Computed values

Q: What does r2SCAN+SOC give for substitutional indium on the silver site (InAg) (site 3 of 3) in Ag₂Cu (C2/m, #12) (1-in-24 replacement)?
A: The N(E) within ~0.4 eV of E_F is 0.269 states/eV per atom.

Task: estimate the GGA-PBEsol result for a neutral O interstitial in Pb2FeNbO6 (Amm2) (30-atom cell) (remark: not the ground state).
Answer: N(E) within ~0.4 eV of E_F 0.227 states/eV per atom and highest spin moment of any atom 3.192 μB

Q: What does r²SCAN give for Fe₃Co₂Si₃ (Cmmm, #65)?
A: The N(E) within ~0.4 eV of E_F is 0.407 states/eV per atom, the spin polarisation near the Fermi level is 50.31 %, the highest spin moment of any atom is 2.916 μB and the local orbital moment on the most magnetic species is 0.017 μB.

Q: What does HSE12s give for BaPdMnGa (Cm, #8)?
A: The N(E) within ~0.4 eV of E_F is 0.424 states/eV per atom, the spin polarisation near the Fermi level is 11.42 % and the highest spin moment of any atom is 4.518 μB.

Q: What does SOGGA give for a neutral vacant zirconium site (VZr) in Sr₂ScZrO₆ (P2₁/c, #14) (40-atom supercell)?
A: The N(E) within ~0.4 eV of E_F is 1.005 states/eV per atom.

Q: What does r2SCAN+D3(BJ) give for substitutional bismuth on the tellurium site (BiTe) (site 6 of 7) in Zr₃TiSeTe₇ (P3m1, #156) (1-in-21 replacement)?
A: The N(E) within ~0.4 eV of E_F is 0.415 states/eV per atom.

Task: estimate the r²SCAN result for Lu₃HfN₄ (Cmmm, #65).
Answer: N(E) within ~0.4 eV of E_F 0.141 states/eV per atom

Task: estimate the HSE result for a neutral vacant manganese site (VMn) in MgMn₂Te₄ (I4₁/amd, #141) (28-atom supercell).
Answer: N(E) within ~0.4 eV of E_F 0.352 states/eV per atom, spin polarisation near the Fermi level 90.25 %, net μ_spin per cell 25 μB and highest spin moment of any atom 4.483 μB

Q: What does r2SCAN+SOC give for substitutional yttrium on the hafnium site (YHf) (next to 9 Hf, 1 Mo and 4 Pd) in Hf₄MoPd (P4/mmm, #123) (1-in-16 replacement)?
A: The N(E) within ~0.4 eV of E_F is 1.156 states/eV per atom.

Task: estimate the r2SCAN+rVV10 result for Au substituting for W in hP12-WB2 (P63/mmc) (1 in 16).
Answer: N(E) within ~0.4 eV of E_F 0.255 states/eV per atom

Task: estimate the r²SCAN result for MgGd₃O (R3̄m, #166).
Answer: N(E) within ~0.4 eV of E_F 0.766 states/eV per atom and highest spin moment of any atom 7.132 μB

Q: What does GGA-PBEsol give for substitutional gold on the platinum site (AuPt) in L12 Pt₃Sn (Pm3̄m, #221) (dopant: Au, 8.33%)?
A: The N(E) within ~0.4 eV of E_F is 0.315 states/eV per atom.

Task: estimate the r²SCAN result for neutral interstitial copper (Cuᵢ) in RuPt₂CuAl₂ (P4̄m2, #115) (24-atom supercell).
Answer: N(E) within ~0.4 eV of E_F 0.609 states/eV per atom

Q: What does GGA-PBEsol give for substitutional zinc on the indium site (ZnIn) in AgInSe₂ (R3̄m, #166) (dopant: Zn, 14.3%)?
A: The N(E) within ~0.4 eV of E_F is 0.401 states/eV per atom.

Q: What does r2SCAN+D3(BJ) give for substitutional lead on the tantalum site (PbTa) in 1T-TaS₂ (P3̄m1, #164) (dopant: Pb, 11.1%) (remark: doubtful: the cells may differ in a second way, such as a distortion that only some of them made, so their differences needn't come from the stated change)?
A: The N(E) within ~0.4 eV of E_F is 0.372 states/eV per atom.

Task: estimate the r²SCAN result for BaSi₆ (Cmcm, #63).
Answer: N(E) within ~0.4 eV of E_F 0.305 states/eV per atom

Task: estimate the GGA-PBEsol result for a neutral vacant titanium site (VTi) (site 2 of 2) in Ti₆C₅O (C2/m, #12) (36-atom supercell).
Answer: N(E) within ~0.4 eV of E_F 0.238 states/eV per atom

Q: What does GGA-PBEsol give for substitutional titanium on the zirconium site (TiZr) (13-fold site) in Zr₆FeSb₂ (P6̄2m, #189) (dopant: Ti, 5.56%)?
A: The N(E) within ~0.4 eV of E_F is 0.965 states/eV per atom.

Task: estimate the r²SCAN result for Ga substituting for In in InAl2C (P63/mmc) (1 in 8).
Answer: N(E) within ~0.4 eV of E_F 0.159 states/eV per atom

Q: What does r²SCAN give for TiFe4Zn (F-43m) (remark: doubtful)?
A: The N(E) within ~0.4 eV of E_F is 0.763 states/eV per atom, the spin polarisation near the Fermi level is -44.13 % and the highest spin moment of any atom is 2.429 μB.

Q: What does r2SCAN+SOC give for substitutional tungsten on the indium site (WIn) in B1 InP (dopant: W, 6.25%)?
A: The N(E) within ~0.4 eV of E_F is 0.344 states/eV per atom.

Q: What does r²SCAN give for Co₄Ni₃Ag (P2/m, #10)?
A: The N(E) within ~0.4 eV of E_F is 0.896 states/eV per atom, the spin polarisation near the Fermi level is -69.92 % and the highest spin moment of any atom is 2.034 μB.

Q: What does GGA-PBEsol give for a neutral Mo-on-Co antisite (next to 10 Co and 2 Mo) in MoCo8 (I4/mmm) (27-atom cell)?
A: The N(E) within ~0.4 eV of E_F is 1.343 states/eV per atom, the spin polarisation near the Fermi level is -31.03 %, the net μ_spin per cell is 22.68 μB and the highest spin moment of any atom is 1.307 μB.

Task: estimate the MS-PBEl result for Hf₅NbN₆ (P6̄m2, #187).
Answer: N(E) within ~0.4 eV of E_F 0.256 states/eV per atom